Calculated properties

crystal; symmetry; system; functional; remark; result
Co3IrRu2; P-3m1, no. 164; -; PBEsol; -; "density of states within about 0.2 eV of the Fermi level 1.119 states/eV per atom; spin polarisation near the Fermi level -32.47 %; largest spin moment on one atom 1.743 μB"
PdSe2 (001) surface; Pa-3, no. 205; slab thickness = 9.4 Å; optB86b-vdW; -; density of states within about 0.2 eV of the Fermi level 0.421 states/eV per atom
GeSiTi2 (100) surface; C2/m, no. 12; slab thickness = 8.7 Å; WC; -; density of states within about 0.2 eV of the Fermi level 0.703 states/eV per atom
TaTe2; P63mc; sheet, 4 layers; PBE+D3(BJ); -; density of states within about 0.2 eV of the Fermi level 0.836 states/eV per atom
GeNi2Si (010) surface; Pmc21, no. 26; slab thickness = 5.6 Å; PBE; -; density of states within about 0.2 eV of the Fermi level 0.633 states/eV per atom
Co (110) surface; Fm-3m, no. 225; slab thickness = 4.9 Å; PBEsol; -; "density of states within about 0.2 eV of the Fermi level 1.176 states/eV per atom; spin polarisation near the Fermi level -70.81 %; largest spin moment on one atom 1.887 μB"
Co2NiSi6 (100) surface; Immm, no. 71; slab thickness = 5.6 Å; LDA; -; density of states within about 0.2 eV of the Fermi level 0.503 states/eV per atom
TaW2 (10-10) surface; P-3m1, no. 164; slab thickness = 7.9 Å; WC; -; density of states within about 0.2 eV of the Fermi level 0.975 states/eV per atom
CuSe; P4/nmm; sheet, 4 layers; PBE+D3; -; density of states within about 0.2 eV of the Fermi level 0.686 states/eV per atom
GaLaSb2 (110) surface; C2221, no. 20; slab thickness = 12.8 Å; r2SCAN; -; density of states within about 0.2 eV of the Fermi level 0.371 states/eV per atom
C5Mo6 (110) surface; C2/m, no. 12; slab thickness = 13.2 Å; PBEsol; -; density of states within about 0.2 eV of the Fermi level 0.448 states/eV per atom
CoGeIrSi (100) surface; P21, no. 4; slab thickness = 9.3 Å; PBE; -; density of states within about 0.2 eV of the Fermi level 0.826 states/eV per atom
HfTaC2; R-3m; (11-20) surface, 8.0 Å film; PBEsol; -; density of states within about 0.2 eV of the Fermi level 0.278 states/eV per atom
InNa; Pm-3m, no. 221; -; LDA; -; "density of states within about 0.2 eV of the Fermi level 0.522 states/eV per atom; mean Fermi velocity 10.71 10⁵ m/s"
NiSi; -; (010) thin film, approximately 10 Å thick, with Pd on the outermost Ni sites; AM05; -; density of states within about 0.2 eV of the Fermi level 0.314 states/eV per atom
β-B2Mo (11-20) surface; R-3m, no. 166; slab thickness = 4.5 Å; PBEsol; -; density of states within about 0.2 eV of the Fermi level 0.348 states/eV per atom
B2FeNi; Pmn21, no. 31; -; PBEsol; doubtful; density of states within about 0.2 eV of the Fermi level 0.270 states/eV per atom
WC-type MoP (11-20) surface; -; slab thickness = 4.8 Å; RPBE; doubtful; density of states within about 0.2 eV of the Fermi level 0.381 states/eV per atom
AuGeY (11-20) surface; P63mc, no. 186; slab thickness = 8.9 Å; PBE; doubtful; density of states within about 0.2 eV of the Fermi level 0.281 states/eV per atom
Li; Im-3m; -; r2SCAN; -; "density of states within about 0.2 eV of the Fermi level 0.438 states/eV per atom; mean Fermi velocity 9.322 10⁵ m/s"
NTi (110) surface; -; slab thickness = 10.4 Å; PBEsol; -; density of states within about 0.2 eV of the Fermi level 0.453 states/eV per atom
BrOTi; Pmmn, no. 59; two-dimensional crystal, 1L; LDA; -; density of states within about 0.2 eV of the Fermi level 0.522 states/eV per atom
Ru (0001) surface; -; slab thickness = 4.3 Å; PBEsol; -; density of states within about 0.2 eV of the Fermi level 1.381 states/eV per atom
δ′-NNb; -; -; r2SCAN; -; "density of states within about 0.2 eV of the Fermi level 0.180 states/eV per atom; mean Fermi velocity 4.548 10⁵ m/s"